SiH(SiH3)2-F in water (before reaction begins at the bond denoted by the dash) was studied in ωB97M-V/SMD//B3LYP-D4, where its Wiberg index of the scissile Si–F bond to the leaving group equals 0.59, its intrinsic atomic orbital (IAO) charge on the Si center equals 0.74 e, its IAO charge on the leaving F equals -0.60 e, its HOMO energy equals -9.706 eV and its LUMO energy (may be a diffuse state) equals 0.716 eV.

the reaction dmap* → CH3N(CH3)CH2C(CH3)O* + H* on Ni(111) (dmap: 1-dimethylamino-2-propoxide) was studied in harmonic transition-state theory on rev-vdW-DF2 (remark: this method missed its lab check on barriers), where its log10 of the forward rate coefficient in s⁻¹ at 200 °C equals 5.6, its log10 of the forward rate coefficient in s⁻¹ at 300 °C equals 6.9, its log10 of the forward rate coefficient in s⁻¹ at 400 °C equals 7.9 and its log10 of the reverse rate constant in s⁻¹ at 300 °C, per site at unit coverages equals 7.0.